Computed values

- ZnGa<sub>2</sub>GeN<sub>4</sub> (I-42m, tetragonal): hybrid DFT (HSE06) V/N 11.3 Å³/atom
- antiferroelectric sodium cyanide: hybrid DFT (HSE06) V/N 16.2 Å³/atom
- NbSiS4 (P-3m1): DFT (r2SCAN) V/N 19.8 Å³/atom
- Sn<sub>2</sub>SBr<sub>2</sub> (P-3m1, trigonal): r2SCAN+rVV10 V/N 29.7 Å³/atom